Simulation summary

According to r²SCAN, NbNiAl (I4mm, #107) has an average net Bader charge per Nb atom of 0.42 e, an average net Bader charge per Ni atom of -1.49 e and an average net Bader charge per Al atom of 1.08 e.
According to r²SCAN, HfCuGe (I4/mmm) has an average net Bader charge per Hf atom of 1.49 e, an average net Bader charge per Cu atom of -0.22 e and an average net Bader charge per Ge atom of -1.27 e.
At the r²SCAN level, RbNbO3 (P4mm) shows an average net Bader charge per Rb atom of 0.86 e, an average net Bader charge per Nb atom of 2.78 e and an average net Bader charge per O atom of -1.21 e.
At the r²SCAN level, CsCl-type HfPt shows an average net Bader charge per Hf atom of 1.79 e and an average net Bader charge per Pt atom of -1.79 e.
According to r²SCAN, Cu3In (Pmmn, #59) has an average net Bader charge per Cu atom of -0.12 e and an average net Bader charge per In atom of 0.37 e.
At the r²SCAN level, Ag3Te (I4/mmm, #139) shows an average net Bader charge per Ag atom of 0.11 e and an average net Bader charge per Te atom of -0.34 e.
According to r2SCAN+rVV10, CuGaBrCl3 (P1, #1) has an average net Bader charge per Cu atom of 0.63 e, an average net Bader charge per Ga atom of 1.57 e, an average net Bader charge per Br atom of -0.47 e and an average net Bader charge per Cl atom of -0.58 e.
At the r²SCAN level, Gd3MnB7 (Cmcm, #63) shows an average net Bader charge per Gd atom of 1.44 e, an average net Bader charge per Mn atom of 0.67 e and an average net Bader charge per B atom of -0.71 e.
According to r²SCAN, ZrNiPdSn (F-43m) has an average net Bader charge per Zr atom of 1.60 e, an average net Bader charge per Ni atom of -0.63 e, an average net Bader charge per Pd atom of -0.99 e and an average net Bader charge per Sn atom of 0.01 e.
At the r2SCAN+rVV10 level, In2I2Br (P1, #1) shows an average net Bader charge per In atom of 0.82 e, an average net Bader charge per I atom of -0.52 e and an average net Bader charge per Br atom of -0.59 e.
According to r²SCAN, La4Ni2Cu (Cc, #9) has an average net Bader charge per La atom of 1.02 e, an average net Bader charge per Ni atom of -1.46 e and an average net Bader charge per Cu atom of -1.15 e.
At the r2SCAN+rVV10 level, Rb3AsCl7 (P4/mbm, #127) shows an average net Bader charge per Rb atom of 0.88 e, an average net Bader charge per As atom of 1.54 e and an average net Bader charge per Cl atom of -0.60 e.
According to r²SCAN, Ti2NiIr2AuAl2 (P-4m2, #115) has an average net Bader charge per Ti atom of 1.49 e, an average net Bader charge per Ni atom of -0.70 e, an average net Bader charge per Ir atom of -2.36 e, an average net Bader charge per Au atom of -1.22 e and an average net Bader charge per Al atom of 1.83 e.
At the r²SCAN level, Na2LiMnH6 (Fm-3m) shows an average net Bader charge per Na atom of 0.86 e, an average net Bader charge per Li atom of 0.88 e, an average net Bader charge per Mn atom of 0.94 e and an average net Bader charge per H atom of -0.59 e.
According to r²SCAN, La2NiZnC (P4/mmm) has an average net Bader charge per La atom of 1.36 e, an average net Bader charge per Ni atom of -0.23 e, an average net Bader charge per Zn atom of -1.05 e and an average net Bader charge per C atom of -1.44 e.
At the r2SCAN+rVV10 level, NaAgZrTe3 (P21/m, #11) shows an average net Bader charge per Na atom of 0.86 e, an average net Bader charge per Ag atom of -0.01 e, an average net Bader charge per Zr atom of 1.80 e and an average net Bader charge per Te atom of -0.89 e.
At the r2SCAN+U level, TlNiTc2O8 (C2/m) shows an average net Bader charge per Tl atom of 0.89 e, an average net Bader charge per Ni atom of 1.42 e, an average net Bader charge per Tc atom of 2.50 e and an average net Bader charge per O atom of -0.91 e.
According to r2SCAN+rVV10, CoPd3Te8 (C2/m, #12) has an average net Bader charge per Co atom of 0.15 e, an average net Bader charge per Pd atom of -0.17 e and an average net Bader charge per Te atom of 0.05 e.
According to r2SCAN+U, BaCr2O4 (Pmmn) has an average net Bader charge per Ba atom of 1.58 e, an average net Bader charge per Cr atom of 1.83 e and an average net Bader charge per O atom of -1.31 e.
At the r2SCAN+U level, NaNpMo2O8 (I-4) shows an average net Bader charge per Na atom of 0.91 e, an average net Bader charge per Np atom of 2.34 e, an average net Bader charge per Mo atom of 2.79 e and an average net Bader charge per O atom of -1.10 e.
At the r²SCAN level, Na2ZnPtO4 (P2/m, #10) shows an average net Bader charge per Na atom of 0.87 e, an average net Bader charge per Zn atom of 1.30 e, an average net Bader charge per Pt atom of 1.52 e and an average net Bader charge per O atom of -1.14 e.
At the r2SCAN+rVV10 level, Sn2Se3S (P-1, #2) shows an average net Bader charge per Sn atom of 1.46 e, an average net Bader charge per Se atom of -0.68 e and an average net Bader charge per S atom of -0.86 e.
At the r²SCAN level, HfCrAs2 (P-3m1, #164) shows an average net Bader charge per Hf atom of 1.70 e, an average net Bader charge per Cr atom of 0.98 e and an average net Bader charge per As atom of -1.34 e.
At the r²SCAN level, CaIrAs (Cmcm, #63) shows an average net Bader charge per Ca atom of 1.37 e, an average net Bader charge per Ir atom of -0.70 e and an average net Bader charge per As atom of -0.67 e.